First-principles data

At the PBEsol at r2SCAN's lattice level, the Sc(Si)–F(C) complex in 4H-carborundum in P63mc (4H polytype, charge 0, C1 but nearly Cs symmetry) shows a d(F–Si) at the defect of 1.656 Å.
At the r2SCAN+rVV10 level, an F atom (in F3Si; bonded to Si, and to Ta of the surface; one of 2 alike) of reacted SiF4 (split into F3Si (on Ta) and F (on Ta)) on bare Ta(110) (coverage 0.81 per nm²) (remark: other products may be lower) shows a F-Si bond distance of 1.70 Å, a d(F–Ta_surf) of 2.26 Å and a z − z(top heavy atom of the adsorbate-free surface) of 2.4 Å.